Q: What does HISS give for orthorhombic Sc6MnGa5(001) (#71) (20.8 Å thick film)?
A: The work function is 4.0 eV.

Q: What does EAM (force field) give for trigonal Co2Ni7 (#162)?
A: The volume is 11 Å³ per atom.

Task: estimate the r²SCAN+rVV10 result for magnesium substituting for indium (site 3 of 4) in monoclinic In4Al3As2Sb5 (#8) (site fraction 1/12).
Answer: calculated gap between filled and empty levels 0.000 eV

Task: estimate the LDA result for rhombohedral CoPt3Cu3(11-20) (#160) (6.6 Å thick film).
Answer: density of states within about 0.2 eV of the Fermi level 1.189 states/eV per atom, spin polarisation near the Fermi level -21.46 % and largest spin moment on one atom 1.760 μB